DFT results

With HSE06, we obtain for MgCaScIn (No. 216) an elastic constant C44 of 49.86 GPa, a Poisson's ratio (Hill average) of 0.230, a longitudinal speed of sound in a polycrystal of 4.874 km/s, a transverse speed of sound in a polycrystal of 2.888 km/s and an elastic Debye temperature of 323.9 K.

Calculations on HfNi6Al (P-6m2) with GGA-PBEsol yield an elastic constant C44 of 60.66 GPa, a Poisson's ratio (Hill average) of 0.339, a longitudinal speed of sound in a polycrystal of 5.480 km/s, a transverse speed of sound in a polycrystal of 2.703 km/s and an elastic Debye temperature of 397.4 K.